According to DFT (r2SCAN), zirconium pyroarsenate (ZrAs2O7) in P21, No. 4 has a computed minimum direct energy gap of 4.85 eV.
According to DFT (r2SCAN), AlHO4Sr3 in I4/mcm, No. 140 has a computed minimum direct energy gap of 5.20 eV.
According to hybrid DFT (HSE06), Ru2O5 in P42/mnm has a computed minimum direct energy gap of 1.48 eV.
At the hybrid DFT (HSE06) level, GaLi3O3 in R-3, No. 148 shows a computed minimum direct energy gap of 5.81 eV and a bandgap calculated with spin–orbit coupling (SOC) of 5.81 eV.
At the hybrid DFT (HSE06) level, Ca5Ga6O14 in Cmc21 shows a computed minimum direct energy gap of 4.91 eV.
According to hybrid DFT (HSE06), Ac2FrSbTe2 in P-3m1, No. 164 has a computed minimum direct energy gap of 1.80 eV and a bandgap calculated with spin–orbit coupling (SOC) of 1.09 eV.
According to r²SCAN+U, LiCuO2 in P21/c has a computed minimum direct energy gap of 0.93 eV.
At the hybrid DFT (HSE06) level, AlTiSbO6 in Pnc2 shows a computed minimum direct energy gap of 4.20 eV and a bandgap calculated with spin–orbit coupling (SOC) of 4.04 eV.
According to hybrid DFT (HSE06), AlAsO8Zr2 in I-4, No. 82 has a computed minimum direct energy gap of 5.50 eV.
According to hybrid DFT (HSE06), Li2Mg3O6Zr in C2/m, No. 12 has a computed minimum direct energy gap of 6.38 eV and a calculated density of 3.91 g/cm3.
At the DFT (r2SCAN) level, BaSr2Nb6F20 in C2/c shows a computed minimum direct energy gap of 1.55 eV.
According to hybrid DFT (HSE06), Ce3PtZrO9 in Fmmm has a computed minimum direct energy gap of 1.94 eV.
At the hybrid DFT (HSE06) level, HfO4Sr2 in P42/ncm, No. 138 shows a computed minimum direct energy gap of 5.49 eV and a bandgap calculated with spin–orbit coupling (SOC) of 5.41 eV.
At the r²SCAN+rVV10 level, (CH4)3(S6) in P1, No. 1 (treated as non-magnetic) shows a computed minimum direct energy gap of 2.74 eV.
According to hybrid DFT (HSE06), Ag3Cs6SbTa2Te12 in Cc, No. 9 has a computed minimum direct energy gap of 2.03 eV and a bandgap calculated with spin–orbit coupling (SOC) of 1.90 eV.
At the hybrid DFT (HSE06) level, strontium lanthanum aluminate (SrLaAlO4) in C2/m, No. 12 shows a computed minimum direct energy gap of 5.01 eV and a bandgap calculated with spin–orbit coupling (SOC) of 4.73 eV.